At the harmonic transition-state theory on rev-vdW-DF2 level, the carbon-depositing step CH2C* → CH2* + C* on the (0001) face of ruthenium (remark: this method missed its lab check on barriers) shows a log10(k1/s⁻¹), forward step, T = 200 °C of -1.6, a log10(k1/s⁻¹), forward step, T = 300 °C of 1.0, a log10(k1/s⁻¹), forward step, T = 400 °C of 2.8 and a common logarithm of the rate constant of the back reaction in s⁻¹ per site, at 300 °C and unit coverages of 1.7.